{"formula": "Ga3P2As", "sg": "P3m1", "xc": "MACE-MPA-0 (machine-learned potential)", "Hill-averaged shear modulus G_H [GPa]": 41.28, "VRH Young's modulus [GPa]": 105.2, "elastic constant C11 [GPa]": 138.3, "elastic constant C12 [GPa]": 50.36, "elastic constant C13 [GPa]": 43.47, "elastic constant C33 [GPa]": 146.2}